compound & space group & system & functional & remark & result & lab value \\
\hline
shandite-type Co3Sn2S2 & - & Al replacing Sn (6-fold site), 1 in 8 & PBEsol & - & substitution energy -0.28 eV & - \\
alpha-PbO2-type GeO2 & - & - & PBE+D3 & doubtful: it includes the strain energy of another functional's geometry & energy of formation -1.61 eV per atom & GeO2 (hexagonal, P3121): formation enthalpy = -537.6 kJ/mol \\
Ti4CN3 & Pmmm & neutral C-on-N antisite (site 1 of 2), 32-atom cell & LDA & - & density of states within about 0.4 eV of the Fermi level 0.350 states/eV per atom & - \\
ordered Ba0.25Sr0.75O & Pm-3m & - & r2SCAN & doubtful: it includes the strain energy of another functional's geometry & energy of mixing from BaO and SrO in the Fm-3m structure 50.36 meV/atom & - \\
AlGaMgO4 & R3m & Ge replacing Al, 1 in 4 & PET-OMat-S (machine-learned potential) & - & substitution energy 4.15 eV & - \\
TaMoN2 & P-6m2 & Nb replacing Ta, 1 in 9 & PET-OMat-S (machine-learned potential) & - & substitution energy 0.04 eV & - \\
KMgBi(100) surface & P4/nmm & 12.2 Å film & r2SCAN & - & electron affinity 2.85 eV & - \\
cuprite (Cu2O) & - & (111)-oriented surface, 7.5 Å film & HSE06 & - & electron affinity 3.87 eV & Cu2O (cuprite, Pn-3m): electron affinity = 3.3 eV (approximate) \\